Calculated properties

According to GGA-PBEsol, Zr₂AlN in P6₃/mmc (+0.8% biaxial strain parallel to (0001)) has a lattice constant a of 3.248 Å, a lattice constant c of 14.24 Å, a density of 5.703 g/cm³, a mean distance to the nearest neighbour of 2.435 Å, a shortest distance from Zr to its first shell of neighbours of 2.256 Å and a longest distance from Zr to its first shell of neighbours of 2.256 Å. At the r²SCAN level, CaZn₃O₄ in Amm2 (+1% biaxial strain parallel to (010)) shows a lattice constant a of 3.416 Å, a lattice constant b of 7.766 Å, a lattice constant c of 8.339 Å, a density of 4.508 g/cm³, a mean distance to the nearest neighbour of 1.994 Å and a shortest distance from O to its first shell of neighbours of 1.947 Å. According to GGA-PBEsol, Sr₂PdHgO₄ in P4/mmm has a lattice constant a of 3.887 Å, a lattice constant c of 9.369 Å, a density of 6.409 g/cm³ and a mean distance to the nearest neighbour of 2.140 Å. At the GGA-PBEsol level, Sr₂RuFeO₆ in P4/mmm shows a lattice constant a of 3.827 Å, a lattice constant c of 7.825 Å, a density of 6.205 g/cm³ and a mean distance to the nearest neighbour of 2.062 Å. At the GGA-PBEsol level, Co2PdNi2 in R-3m (+1% biaxial strain in the (0001) plane) shows a lattice constant a of 2.563 Å, a lattice constant c of 30.47 Å, a density of 9.819 g/cm³, a mean distance to the nearest neighbour of 2.452 Å, a shortest distance from Pd to its first shell of neighbours of 2.563 Å and a longest distance from Pd to its first shell of neighbours of 2.623 Å. At the PBE+D3(BJ) level, Bi₂Te₂S in R-3m (+1.2% biaxial strain parallel to (0001)) shows a lattice constant a of 4.298 Å, a lattice constant c of 28.98 Å, a density of 7.579 g/cm³, a mean distance to the nearest neighbour of 3.021 Å, a shortest distance from Te to its first shell of neighbours of 3.048 Å and a longest distance from Te to its first shell of neighbours of 3.048 Å. Experimentally, unstrained Bi2Te2S (tetradymite, R-3m) has a = 4.238, c = 29.589 Å and a density of 7.3 g/cm³ (natural mineral). At the GGA-PBEsol level, Ti₃Ta₂NbC₆ in P3m1 shows a lattice constant a of 3.097 Å, a lattice constant c of 15.13 Å, a density of 8.861 g/cm³, a mean distance to the nearest neighbour of 2.180 Å, a shortest distance from Nb to its first shell of neighbours of 2.203 Å and a longest distance from Nb to its first shell of neighbours of 2.206 Å. According to GGA-PBEsol, hafnium orthosilicate in P-6m2 has a lattice constant a of 5.811 Å, a lattice constant c of 9.415 Å, a density of 3.264 g/cm³ and a mean distance to the nearest neighbour of 1.698 Å. In experiments on HfSiO4 (hafnon, I41/amd), the density is 6.97 g/cm³ (calculated from X-ray cell, synthetic). According to GGA-PBE, Mn₂Os₅B₄ in Pbam has a lattice constant a of 8.419 Å, a lattice constant b of 10.08 Å and a lattice constant c of 2.953 Å. According to GGA-PBEsol, GeSi₃ in P3m1 has a lattice constant a of 3.871 Å, a lattice constant c of 19.19 Å, a density of 3.139 g/cm³, a mean distance to the nearest neighbour of 2.370 Å, a shortest distance from Si to its first shell of neighbours of 2.360 Å and a longest distance from Si to its first shell of neighbours of 2.420 Å. According to GGA-PBEsol, Ni₂GeSi in P2₁ (+2.4% biaxial strain parallel to (001)) has a lattice constant a of 4.696 Å, a lattice constant b of 4.634 Å, a lattice constant c of 4.451 Å, a density of 7.480 g/cm³, a mean distance to the nearest neighbour of 2.376 Å and a shortest distance from Si to its first shell of neighbours of 2.348 Å. At the PBE+U level, CoMnP₂O₈ in P2₁/m shows a lattice constant a of 4.861 Å, a lattice constant b of 5.978 Å, a lattice constant c of 9.752 Å and a β of the conventional cell of 90.40 °.